Simulation summary

Crystal & Symmetry & Method & Rigidity modulus [GPa] & E-modulus [GPa] \\
\hline
MnFe$_{3}$GeTe$_{2}$Br$_{2}$ & No. 156 & DFT (r2SCAN) & 10 & 28 \\
CsSbTe$_{2}$ & No. 160 & r2SCAN+rVV10 & 16 & 40 \\
Nb2Cu2GeSi & P4mm & DFT (r2SCAN) & 95 & 244 \\
LiAu$_{7}$ & No. 139 & DFT (r2SCAN) & 28 & 78 \\
VNiPd & No. 59 & DFT (r2SCAN) & 77 & 202 \\
Ra2P2S6 & P-1 & r2SCAN+rVV10 & 13 & 34 \\
CsNa$_{2}$Ba$_{2}$H$_{5}$Cl$_{2}$ & No. 139 & DFT (r2SCAN) & 17 & 43 \\
Nb$_{12}$N$_{13}$ & No. 176 & DFT (r2SCAN) & 171 & 432 \\